According to r²SCAN+U, MgV5O12 in P1 has a vibrational Helmholtz energy A_vib at 50 K of 74 meV atom⁻¹, a vibrational Helmholtz energy A_vib at 100 K of 72 meV atom⁻¹, a vibrational Helmholtz energy A_vib at 200 K of 63 meV atom⁻¹, a vibrational Helmholtz energy A_vib at 298 K of 47 meV atom⁻¹, a vibrational Helmholtz energy A_vib at 600 K of -36 meV atom⁻¹ and a vibrational Helmholtz energy A_vib at 1000 K of -201 meV atom⁻¹.
According to r²SCAN, cubic La3Ir3O11 in Pn-3, cubic has a vibrational Helmholtz energy A_vib at 50 K of 62 meV atom⁻¹, a vibrational Helmholtz energy A_vib at 100 K of 60 meV atom⁻¹, a vibrational Helmholtz energy A_vib at 200 K of 50 meV atom⁻¹, a vibrational Helmholtz energy A_vib at 298 K of 32 meV atom⁻¹, a vibrational Helmholtz energy A_vib at 600 K of -60 meV atom⁻¹ and a vibrational Helmholtz energy A_vib at 1000 K of -237 meV atom⁻¹.
According to r²SCAN, monoclinic Li3BN2 in P2_1/c, monoclinic has a vibrational Helmholtz energy A_vib at 50 K of 93 meV atom⁻¹, a vibrational Helmholtz energy A_vib at 100 K of 93 meV atom⁻¹, a vibrational Helmholtz energy A_vib at 200 K of 88 meV atom⁻¹, a vibrational Helmholtz energy A_vib at 298 K of 77 meV atom⁻¹, a vibrational Helmholtz energy A_vib at 600 K of 11 meV atom⁻¹ and a vibrational Helmholtz energy A_vib at 1000 K of -128 meV atom⁻¹.
At the r²SCAN level, cubic Zn4P6N12Se in I-43m, cubic shows a vibrational Helmholtz energy A_vib at 50 K of 101 meV atom⁻¹, a vibrational Helmholtz energy A_vib at 100 K of 100 meV atom⁻¹, a vibrational Helmholtz energy A_vib at 200 K of 94 meV atom⁻¹, a vibrational Helmholtz energy A_vib at 298 K of 83 meV atom⁻¹, a vibrational Helmholtz energy A_vib at 600 K of 19 meV atom⁻¹ and a vibrational Helmholtz energy A_vib at 1000 K of -116 meV atom⁻¹.
At the r²SCAN level, BaPb2IF5 in P4/nmm shows a vibrational Helmholtz energy A_vib at 50 K of 29 meV atom⁻¹, a vibrational Helmholtz energy A_vib at 100 K of 23 meV atom⁻¹, a vibrational Helmholtz energy A_vib at 200 K of -1 meV atom⁻¹, a vibrational Helmholtz energy A_vib at 298 K of -35 meV atom⁻¹, a vibrational Helmholtz energy A_vib at 600 K of -182 meV atom⁻¹ and a vibrational Helmholtz energy A_vib at 1000 K of -437 meV atom⁻¹.
According to r²SCAN, orthorhombic CaO2 in Immm, orthorhombic has a vibrational Helmholtz energy A_vib at 50 K of 61 meV atom⁻¹, a vibrational Helmholtz energy A_vib at 100 K of 60 meV atom⁻¹, a vibrational Helmholtz energy A_vib at 200 K of 51 meV atom⁻¹, a vibrational Helmholtz energy A_vib at 298 K of 34 meV atom⁻¹, a vibrational Helmholtz energy A_vib at 600 K of -56 meV atom⁻¹ and a vibrational Helmholtz energy A_vib at 1000 K of -232 meV atom⁻¹.
According to r²SCAN+U, monoclinic K2CoO2 in P2_1/c, monoclinic has a vibrational Helmholtz energy A_vib at 50 K of 42 meV atom⁻¹, a vibrational Helmholtz energy A_vib at 100 K of 39 meV atom⁻¹, a vibrational Helmholtz energy A_vib at 200 K of 21 meV atom⁻¹, a vibrational Helmholtz energy A_vib at 298 K of -6 meV atom⁻¹, a vibrational Helmholtz energy A_vib at 600 K of -129 meV atom⁻¹ and a vibrational Helmholtz energy A_vib at 1000 K of -350 meV atom⁻¹.
According to r²SCAN+U, rhombohedral CoZrF6 in R-3, rhombohedral has a vibrational Helmholtz energy A_vib at 50 K of 49 meV atom⁻¹, a vibrational Helmholtz energy A_vib at 100 K of 47 meV atom⁻¹, a vibrational Helmholtz energy A_vib at 200 K of 33 meV atom⁻¹, a vibrational Helmholtz energy A_vib at 298 K of 10 meV atom⁻¹, a vibrational Helmholtz energy A_vib at 600 K of -99 meV atom⁻¹ and a vibrational Helmholtz energy A_vib at 1000 K of -301 meV atom⁻¹.